Calculated properties

r²SCAN+DMFT at 600 K with a fixed double counting gives full-Heusler Co₂FeSn (double counting: fixed, kelvin: 600) a magnetic-ion contribution to the states at the poorer edge of the DMFT gap (0 if there is no gap or a wide band sets it) of 0.00 %.

r²SCAN+U+rVV10 gives 2H-CuAlO₂ a shear modulus G of 84 GPa and a modulus of elasticity in tension of 219 GPa.

r2SCAN gives rhombohedral F6 Ni1 Pb1 (R3̄) a calculated bandgap of 1.13 eV.

HSE06 predicts that rhombohedral O6 Rh1 Tm3 (R3̄) (remark: 4f levels left out) has a calculated minimum direct band gap of 3.88 eV.